gaseous Ir(MeCp)(CO), name: carbonyl(methylcyclopentadienyl)iridium; binary-encounter-Bethe (BEB) theory on Hartree-Fock orbitals with an ωB97M-V threshold (remark: not checked against measurements; Hartree-Fock's electronic state may differ from DFT's; a ground state's spin is unsure); electron-impact total ionization cross section (TICS) at 50 eV: 19.9 Å²; electron-impact total ionization cross section (TICS) at 70 eV: 21.2 Å²; electron-impact total ionization cross section (TICS) at 100 eV: 20.9 Å²; electron-impact total ionization cross section (TICS) at 200 eV: 16.9 Å²; electron-impact total ionization cross section (TICS) at 500 eV: 10.1 Å²; electron-impact total ionization cross section (TICS) at 1000 eV: 6.14 Å²
gaseous MnH(CO)2, name: dicarbonylhydridomanganese; binary-encounter-Bethe (BEB) theory on Hartree-Fock orbitals with an ωB97M-V threshold (remark: not checked against measurements; Hartree-Fock's electronic state may differ from DFT's; a ground state's spin is unsure); electron-impact total ionization cross section (TICS) at 50 eV: 7.78 Å²; electron-impact total ionization cross section (TICS) at 70 eV: 8.54 Å²; electron-impact total ionization cross section (TICS) at 100 eV: 8.67 Å²; electron-impact total ionization cross section (TICS) at 200 eV: 7.47 Å²; electron-impact total ionization cross section (TICS) at 500 eV: 4.75 Å²; electron-impact total ionization cross section (TICS) at 1000 eV: 2.99 Å²
gaseous AlMe2(NH3), name: amminedimethylaluminium; binary-encounter-Bethe (BEB) theory on Hartree-Fock orbitals with an ωB97M-V threshold (remark: not checked against measurements); electron-impact total ionization cross section (TICS) at 50 eV: 13.1 Å²; electron-impact total ionization cross section (TICS) at 70 eV: 13.3 Å²; electron-impact total ionization cross section (TICS) at 100 eV: 12.5 Å²; electron-impact total ionization cross section (TICS) at 200 eV: 9.51 Å²; electron-impact total ionization cross section (TICS) at 500 eV: 5.40 Å²; electron-impact total ionization cross section (TICS) at 1000 eV: 3.23 Å²
gaseous Hf(NEt2)3, name: tris(diethylamido)hafnium; binary-encounter-Bethe (BEB) theory on Hartree-Fock orbitals with an ωB97M-V threshold (remark: not checked against measurements; Hartree-Fock's electronic state may differ from DFT's); electron-impact total ionization cross section (TICS) at 50 eV: 40.8 Å²; electron-impact total ionization cross section (TICS) at 70 eV: 43.3 Å²; electron-impact total ionization cross section (TICS) at 100 eV: 42.1 Å²; electron-impact total ionization cross section (TICS) at 200 eV: 33.4 Å²; electron-impact total ionization cross section (TICS) at 500 eV: 19.6 Å²; electron-impact total ionization cross section (TICS) at 1000 eV: 11.9 Å²
gaseous ZrMe2, name: dimethylzirconium; binary-encounter-Bethe (BEB) theory on Hartree-Fock orbitals with an ωB97M-V threshold (remark: not checked against measurements; Hartree-Fock's electronic state may differ from DFT's; a ground state's spin is unsure); electron-impact total ionization cross section (TICS) at 50 eV: 12.0 Å²; electron-impact total ionization cross section (TICS) at 70 eV: 12.2 Å²; electron-impact total ionization cross section (TICS) at 100 eV: 11.5 Å²; electron-impact total ionization cross section (TICS) at 200 eV: 8.78 Å²; electron-impact total ionization cross section (TICS) at 500 eV: 5.02 Å²; electron-impact total ionization cross section (TICS) at 1000 eV: 3.01 Å²
gaseous Mn(EtCp)2, name: bis(ethylcyclopentadienyl)manganese; binary-encounter-Bethe (BEB) theory on Hartree-Fock orbitals with an ωB97M-V threshold (remark: not checked against measurements; its ionization threshold is unsure; Hartree-Fock's electronic state may differ from DFT's; a ground state's spin is unsure); electron-impact total ionization cross section (TICS) at 50 eV: 33.4 Å²; electron-impact total ionization cross section (TICS) at 70 eV: 35.5 Å²; electron-impact total ionization cross section (TICS) at 100 eV: 34.8 Å²; electron-impact total ionization cross section (TICS) at 200 eV: 27.9 Å²; electron-impact total ionization cross section (TICS) at 500 eV: 16.5 Å²; electron-impact total ionization cross section (TICS) at 1000 eV: 10.1 Å²
gaseous HfMe2, name: dimethylhafnium; binary-encounter-Bethe (BEB) theory on Hartree-Fock orbitals with an ωB97M-V threshold (remark: not checked against measurements; Hartree-Fock's electronic state may differ from DFT's; the spin-orbit correction may lower a closed shell slightly too much); electron-impact total ionization cross section (TICS) at 50 eV: 12.0 Å²; electron-impact total ionization cross section (TICS) at 70 eV: 12.0 Å²; electron-impact total ionization cross section (TICS) at 100 eV: 11.3 Å²; electron-impact total ionization cross section (TICS) at 200 eV: 8.55 Å²; electron-impact total ionization cross section (TICS) at 500 eV: 4.87 Å²; electron-impact total ionization cross section (TICS) at 1000 eV: 2.92 Å²
gaseous Ta(NtBu)F, name: (tert-butylimido)fluorotantalum; binary-encounter-Bethe (BEB) theory on Hartree-Fock orbitals with an ωB97M-V threshold (remark: not checked against measurements; Hartree-Fock's electronic state may differ from DFT's; spin-contaminated); electron-impact total ionization cross section (TICS) at 50 eV: 17.3 Å²; electron-impact total ionization cross section (TICS) at 70 eV: 18.3 Å²; electron-impact total ionization cross section (TICS) at 100 eV: 17.9 Å²; electron-impact total ionization cross section (TICS) at 200 eV: 14.3 Å²; electron-impact total ionization cross section (TICS) at 500 eV: 8.51 Å²; electron-impact total ionization cross section (TICS) at 1000 eV: 5.19 Å²
gaseous Zr(NMe2)(OH)2, name: (dimethylamido)dihydroxozirconium; binary-encounter-Bethe (BEB) theory on Hartree-Fock orbitals with an ωB97M-V threshold (remark: not checked against measurements; Hartree-Fock's electronic state may differ from DFT's); electron-impact total ionization cross section (TICS) at 50 eV: 15.0 Å²; electron-impact total ionization cross section (TICS) at 70 eV: 16.1 Å²; electron-impact total ionization cross section (TICS) at 100 eV: 15.9 Å²; electron-impact total ionization cross section (TICS) at 200 eV: 12.9 Å²; electron-impact total ionization cross section (TICS) at 500 eV: 7.71 Å²; electron-impact total ionization cross section (TICS) at 1000 eV: 4.71 Å²
gaseous MnBr(CO)2, name: bromodicarbonylmanganese; binary-encounter-Bethe (BEB) theory on Hartree-Fock orbitals with an ωB97M-V threshold (remark: not checked against measurements; Hartree-Fock's electronic state may differ from DFT's); electron-impact total ionization cross section (TICS) at 50 eV: 11.1 Å²; electron-impact total ionization cross section (TICS) at 70 eV: 11.9 Å²; electron-impact total ionization cross section (TICS) at 100 eV: 11.8 Å²; electron-impact total ionization cross section (TICS) at 200 eV: 9.79 Å²; electron-impact total ionization cross section (TICS) at 500 eV: 6.04 Å²; electron-impact total ionization cross section (TICS) at 1000 eV: 3.76 Å²
gaseous Ag(CNMe), name: (methyl isocyanide)silver; binary-encounter-Bethe (BEB) theory on Hartree-Fock orbitals with an ωB97M-V threshold (remark: not checked against measurements; Hartree-Fock's electronic state may differ from DFT's); electron-impact total ionization cross section (TICS) at 50 eV: 11.0 Å²; electron-impact total ionization cross section (TICS) at 70 eV: 11.5 Å²; electron-impact total ionization cross section (TICS) at 100 eV: 11.3 Å²; electron-impact total ionization cross section (TICS) at 200 eV: 9.24 Å²; electron-impact total ionization cross section (TICS) at 500 eV: 5.64 Å²; electron-impact total ionization cross section (TICS) at 1000 eV: 3.48 Å²
gaseous CoCp(CO)(PH3), name: carbonyl(cyclopentadienyl)(phosphine)cobalt; binary-encounter-Bethe (BEB) theory on Hartree-Fock orbitals with an ωB97M-V threshold (remark: not checked against measurements; its ionization threshold is unsure; Hartree-Fock's electronic state may differ from DFT's); electron-impact total ionization cross section (TICS) at 50 eV: 18.6 Å²; electron-impact total ionization cross section (TICS) at 70 eV: 20.2 Å²; electron-impact total ionization cross section (TICS) at 100 eV: 20.2 Å²; electron-impact total ionization cross section (TICS) at 200 eV: 16.8 Å²; electron-impact total ionization cross section (TICS) at 500 eV: 10.4 Å²; electron-impact total ionization cross section (TICS) at 1000 eV: 6.43 Å²
gaseous BiI, name: bismuth monoiodide; binary-encounter-Bethe (BEB) theory on Hartree-Fock orbitals with an ωB97M-V threshold (remark: not checked against measurements); electron-impact total ionization cross section (TICS) at 50 eV: 11.1 Å²; electron-impact total ionization cross section (TICS) at 70 eV: 10.5 Å²; electron-impact total ionization cross section (TICS) at 100 eV: 9.39 Å²; electron-impact total ionization cross section (TICS) at 200 eV: 6.59 Å²; electron-impact total ionization cross section (TICS) at 500 eV: 3.52 Å²; electron-impact total ionization cross section (TICS) at 1000 eV: 2.05 Å²
gaseous Ni(OH)(Me-amd), name: (N,N'-dimethylacetamidinato)(hydroxo)nickel; binary-encounter-Bethe (BEB) theory on Hartree-Fock orbitals with an ωB97M-V threshold (remark: not checked against measurements; Hartree-Fock's electronic state may differ from DFT's); electron-impact total ionization cross section (TICS) at 50 eV: 16.0 Å²; electron-impact total ionization cross section (TICS) at 70 eV: 17.6 Å²; electron-impact total ionization cross section (TICS) at 100 eV: 17.8 Å²; electron-impact total ionization cross section (TICS) at 200 eV: 15.0 Å²; electron-impact total ionization cross section (TICS) at 500 eV: 9.36 Å²; electron-impact total ionization cross section (TICS) at 1000 eV: 5.84 Å²
gaseous Si(NMe2)2, name: bis(dimethylamido)silicon; binary-encounter-Bethe (BEB) theory on Hartree-Fock orbitals with an ωB97M-V threshold (remark: not checked against measurements); electron-impact total ionization cross section (TICS) at 50 eV: 17.8 Å²; electron-impact total ionization cross section (TICS) at 70 eV: 18.7 Å²; electron-impact total ionization cross section (TICS) at 100 eV: 18.1 Å²; electron-impact total ionization cross section (TICS) at 200 eV: 14.3 Å²; electron-impact total ionization cross section (TICS) at 500 eV: 8.30 Å²; electron-impact total ionization cross section (TICS) at 1000 eV: 5.01 Å²
gaseous GaMe(SMe), name: (methanethiolato)(methyl)gallium; binary-encounter-Bethe (BEB) theory on Hartree-Fock orbitals with an ωB97M-V threshold (remark: not checked against measurements); electron-impact total ionization cross section (TICS) at 50 eV: 12.6 Å²; electron-impact total ionization cross section (TICS) at 70 eV: 13.0 Å²; electron-impact total ionization cross section (TICS) at 100 eV: 12.4 Å²; electron-impact total ionization cross section (TICS) at 200 eV: 9.65 Å²; electron-impact total ionization cross section (TICS) at 500 eV: 5.71 Å²; electron-impact total ionization cross section (TICS) at 1000 eV: 3.51 Å²